First-principles data

According to WC, the (010) LaAuZn$_2$Si surface (Imm2) (12.7 Å film) (remark: doubtful: it includes the strain energy of another functional's geometry) has a γ$_{surf}$ of 1.5 J/m2.